Simulation summary

RbZnAuTe<sub>2</sub> (space group Cmme, orthorhombic), biaxially strained by -1.2% in the (010) plane
functional: CHGNet 0.3.0 (machine-learned potential)
V/N: 35 Å^3/atom